With WC, we obtain for ZnAg₃ [No. 221] a near-Fermi-level density of states (DOS, window half-width ≈ 0.4 eV) of 0.277 states/eV per atom.

With GGA-PBEsol, we obtain for a neutral W-on-Mo antisite in WMo2Si6 [C222] (36-atom cell) a mean radial shift ⟨Δr⟩ of the defect's first neighbours (negative if inward) of 0.004 Å and a largest displacement magnitude among host-lattice atoms of 0.008 Å.

With GGA-PBE, we obtain for the (110) face of rock-salt lutetium monosulfide [No. 225] (9.4 Å slab) a WF of 2.7 eV.

Calculations on the (110) face of germanium-IV (hydrogen-terminated film, 7.5 Å thick) with GGA-PBE yield an ionization energy of 4.5 eV.

Calculations on Bi3AlO6 [R3] with PBE0@PBE yield a computed widest band gap in the vicinity of the Fermi level of 4.149 eV and a computed ε(lowest unoccupied) − ε(highest occupied) of 4.149 eV.

With MACE-MPA-0 (machine-learned potential), we obtain for a substitutional S impurity at the Se site in a sheet of HfSeTe (1-in-12 replacement) a substitution energy E_sub of -0.3 eV.

With PET-OMAD-S+D3(BJ) (machine-learned potential), we obtain for the (11-20) surface of wurtzite InN [P63mc] (7.2 Å film) a surface formation energy of 1.8 J/m^2.

With PBE+D3(BJ), we obtain for a neutral W vacancy in WTaS₂Se₂ [No. 156] (24-atom supercell) a near-Fermi-level density of states (DOS, window half-width ≈ 0.4 eV) of 0.633 states/eV per atom.

Calculations on the (100) surface of WGeSi [I4mm] (6.6 Å film) with WC (remark: doubtful: it includes the strain energy of another functional's geometry) yield a surface formation energy of 2.6 J/m^2.

With PBE+D3(BJ), we obtain for a sheet of SnPtS2Se2 [C2/m] (2 layers) an ionization energy of 5.3 eV.

With GGA-PBEsol, we obtain for a substitutional Ta impurity at the W site (site 2 of 3) in MoW₅ [No. 65] (20% Ta doping) a near-Fermi-level density of states (DOS, window half-width ≈ 0.4 eV) of 0.450 states/eV per atom.

Calculations on a sheet of Ga4SeS3 [Cm] (2 layers) with rev-vdW-DF2 (remark: doubtful) yield an ionization energy of 6.1 eV.

With GGA-PBE, we obtain for Pt₂SiGe [No. 26] (remark: without LO-TO splitting) a highest-frequency Γ mode without LO–TO splitting of 374 1/cm.

With rSCAN, we obtain for a substitutional C impurity at the N site (site 2 of 2) in β-trisilicon tetranitride (1-in-16 replacement) a net spin magnetization integrated over the cell of 1 μB and a maximum local spin moment of 0.394 μB.

Calculations on a neutral S vacancy (site 3 of 3) in SnZrS₃Se [No. 156] (24-atom supercell) with HSE06@PBE yield a computed widest band gap in the vicinity of the Fermi level of 1.286 eV and a computed ε(lowest unoccupied) − ε(highest occupied) of 1.286 eV.

With WC, we obtain for hcp aluminium a near-Fermi-level density of states (DOS, window half-width ≈ 0.2 eV) of 0.410 states/eV per atom and a mean Fermi velocity ⟨v_F⟩ of 15.07 10⁵ m/s.